Calculated properties

When the (141) face of Hf3Ge [I-4] is calculated with r²SCAN, the surface energy is 2.01 J/m².
When Zn19Mg7Cu2Te27 [Imm2] is calculated with r²SCAN, the shear modulus is 22 GPa and the Young's modulus is 56 GPa.